Simulation summary

According to r2SCAN meta-GGA, an O atom (bonded to 3 Ga and 1 Zn; 2.58 Å from the defect) at an O vacancy holding one H (charge +1; as H on metal; the missing O was bonded to 3 Ga; nearest metals Ga at 1.7 Å, Ga at 2.1 Å, Ga at 3.0 Å, Ga at 3.0 Å and Zn at 3.1 Å) in amorphous Ga-Zn oxide (Ga:Zn = 2:1) (remark: such values missed their lab check; a learned potential made the glass; the sign means little, as η is near 1) has a NQCC C_Q for ¹⁷O of -2.73 MHz and an asymmetry η_Q of the quadrupole coupling tensor of 0.99.

At the rev-vdW-DF2 level, the band of the Hf-O stretch of O bonded to two Al and Hf (mixed with the Al-O stretch of O bonded to two Al and Hf; one mode per cell) at the reacting site after the step O-H* + HfBr4 → O-HfBr3* + HBr on hydroxylated α-Al2O3(0001) with a bridging OH density of 15.3 nm⁻² (slab model with a cell area of 1.4 nm²) (remark: such values missed their lab check in r2SCAN+rVV10; the product may have lower forms) shows a band position (harmonic approximation) of 736 cm-1.

According to r2SCAN meta-GGA, H_i close to the Si(001)–SiO2 boundary (1.2 Å into Si, measured from interface 1, 2 Si bonds (q = +1), 1 Si bonds (q = -1)) (remark: one site in one model; shallow levels aren't counted) has a ground-state charge state in the p-type limit (E_F at the Si VBM) of 1 e and a stable charge q with the Fermi energy at the bottom of the Si conduction band of -1 e.

At the r2SCAN meta-GGA level, an O atom (bonded to 2 In and 1 Ga; 3.10 Å from the defect) at an O vacancy holding two H (charge +2; as one H on metal and a hydroxyl; the missing O was bonded to 1 In, 1 Ga and 1 Zn; nearest metals Ga at 1.7 Å, In at 2.3 Å, Zn at 2.4 Å, In at 3.3 Å and Zn at 3.4 Å) in In-Ga-Zn oxide (amorphous, 2:1:2 metal atomic ratio) (remark: such values missed their lab check; a learned potential made the glass) shows a NQCC C_Q for ¹⁷O of 5.16 MHz and an asymmetry η_Q of the quadrupole coupling tensor of 0.29.

At the ωB97M-V without VV10//ωB97X-D3(BJ) level, gaseous TeMe(NHtBu) (name: (tert-butylamido)(methyl)tellurium) shows a total dipole moment of 0.65 D.

According to DD-PBE0 on HSE06 geometries, Al on C's site next to S on C's site in C (Fd-3m) (charge 0, spin 1/2, about Cs symmetry) has a total net spin on aluminum atoms of 0.00 electrons, a total net spin on carbon atoms of 0.68 electrons and a total net spin on sulfur atoms of 0.32 electrons.

According to r2SCAN-D4//ωB97X-D3(BJ), the gas-phase dissociative electron attachment e⁻ + ScCl2(NEt2) → ScCl(NEt2) + Cl⁻ (remark: not checked against measurements) has a thermochemical threshold E_th(0 K) of 1.73 eV.

According to r2SCAN with semicore states, an In atom (bonded to 6 O at 2.02 to 2.46 Å) in amorphous In-Zn oxide (In:Zn = 5:1) (defect-free, quenched sample 3) (remark: such values missed their lab check, which had only other elements; a learned potential made the glass) has a ¹¹⁵In NQCC (C_Q) of 350 MHz.

At the r2SCAN on r2SCAN+rVV10 geometries level, a surface Hf atom (bonded to 6 O, and to N of the adsorbate; 1.8 Å below the adsorbate-free surface's top heavy atom; one of 2 alike) beside the adsorbed product of the step O-H* + Ga(NMe2)3 → O-Ga(NMe2)2* + HNMe2 on surface-hydroxylated m-HfO2(-111) (2.3 OH_t and 2.3 OH_br per nm²) (surface coverage 0.76 nm⁻²) (remark: the product may have lower forms) shows a Bader charge on Hf in the ground state of 2.64 e and a Bader charge on Hf in the core-hole state, including the charge of the hole of 2.76 e.

At the HSE06 on r2SCAN geometries level, a Ga atom (bonded to 4 O; 2.62 Å from the defect) at an O vacancy with one H 2.1 Å away (charge -1; as H on metal; the missing O was bonded to 2 In and 1 Ga; the metals nearest to the vacant site are Ga at 1.6 Å, In at 2.0 Å, In at 2.2 Å, In at 3.7 Å and Ga at 3.7 Å) in amorphous In-Ga oxide (In:Ga = 1:1) (remark: such values missed their lab check; a learned potential made the glass; it may ionize in a larger cell; metals trap two of the electrons, and in HSE06 such forms are almost never as stable as charge +1) shows a nuclear quadrupole coupling constant C_Q of ⁷¹Ga of -20.3 MHz.

According to r2SCAN+rVV10//rev-vdW-DF2, atomic O adsorbed on Ir(211) precovered with 1.6 (EtCp) per nm² (1.82 nm² cell) (remark: the same calculation in rev-vdW-DF2 missed its lab check on clean surfaces) has an energy of formation from H2O(g) and H2(g) of -0.26 eV.

At the HSE06 hybrid DFT level, O vacancy with added H near the amorphous HfO2/amorphous SiO2 interface (d_int = 0.8 Å (in a-SiO2, from interface #1)) (remark: one site in one model; a nearby site is lower; a lower state of another sort isn't counted; the passivant doesn't stay bonded at the defect; not checked against measurements) shows a binding energy (positive if bound) relative to interstitial H 4.0 Å into the amorphous SiO2, Fermi level at the VBM of amorphous HfO2 of 0.44 eV.

According to PBEsol ΔSCF on r2SCAN+rVV10 geometries, an O atom (bonded to C; O-C 1.14 Å; one of 2 alike) of intact adsorbed dicobalt hexacarbonyl tert-butylacetylene on bare (0001)-oriented β-Si3N4 surface (surface coverage 0.67 nm⁻²) (remark: not checked against measurements; the surface is metastable, as it has a lower form; partly dissociated, with a bond stretched by over 18%; at best metastable, as a reacted form is lower; a bond of the surface opens; less sure, as electrons probably drifted into a level that the hole pulls down) has a core-level O 1s binding-energy shift (relative to O bonded to C in gaseous CCTBA) of -0.66 eV.

At the PBEsol on HSE06 geometries level, Mn on Ga's site next to S on N's site in wurtzite GaN (P63mc) (charge +1, spin 2, about Cs symmetry, nucleus: Ga with 4 N at 1.92 to 1.97 Å, 2.87 Å from the atom with the most spin, mean of 2 alike) (remark: the isotropic part lacks core polarization) shows a gallium-69 contact hyperfine constant of 15.5 MHz and a dipolar hyperfine coupling T(⁶⁹Ga) (A∥ = A_iso + 2T) of 1.26 MHz.

At the r2SCAN+rVV10 level, the reaction Ge-Se + HF → Ge-F + H-Se of one molecule with one Ge-Se bond in amorphous-phase GeSe (at one 2.4 Å Ge–Se bond picked for a low product, with the attacked Ge bonded to 4 Se, and the leaving Se to 2 Ge at 94° to the bond, before the molecule arrives) (remark: a learned potential made the glass) shows a net Bader charge of the germanium atom under attack of 0.96 e and a net atomic charge of the leaving Se from Bader analysis of -0.45 e.

According to PBE0-D3(BJ)//ωB97X-D3(BJ), the gas-phase dissociative electron attachment e⁻ + MnCp(CO)2(CNMe) → Mn(CO)2(CNMe)⁻ + Cp (CNMe: methyl isocyanide) (remark: not checked against measurements; the double hybrid and the other functionals disagree) has a thermochemical threshold E_th(0 K) of 3.07 eV.